crystal, space group, method, remark, result
Pd7Cd, Fm-3m, HSE06, -, density of states within about 0.2 eV of the Fermi energy 1.114 states/eV per atom
Zn3Ge5, R-3m, AM05, doubtful, density of states within about 0.2 eV of the Fermi energy 0.341 states/eV per atom
Cs2PtH2, I4/mmm, PET-OMat-S (machine-learned potential), -, highest Γ-point phonon frequency of the simulation cell 1903 cm⁻¹
Ti2NbAl3, Cmmm, r2SCAN+SOC, -, density of states within about 0.2 eV of the Fermi energy 0.613 states/eV per atom